1. NdThNi4 (space group P6/mmm): DFT (PBEsol) formation energy -0.35 eV per atom
2. antimony mononitride (SbN) (space group No. 198): r²SCAN+D4 formation energy 0.31 eV per atom
3. sodium thorium zirconium telluride Na₈Th₃ZrTe₁₂ (space group No. 5): r2SCAN meta-GGA formation energy -1.32 eV per atom
4. zirconium gallium germanide ZrGa₂Ge (space group No. 38): r2SCAN meta-GGA formation energy -0.48 eV per atom
5. Fe₂Co₃Al intermetallic (space group No. 129): r2SCAN meta-GGA formation energy -0.34 eV per atom
6. lanthanum yttrium sulfide (LaYS₃) (space group No. 73): HSE06 hybrid DFT formation energy -2.36 eV per atom
7. lithium strontium aluminum nitride Li₄SrAl₂N₄ (space group No. 14): r2SCAN meta-GGA formation energy -1.01 eV per atom
8. CsWMoO6F (space group P1): r²SCAN+rVV10 formation energy -2.42 eV per atom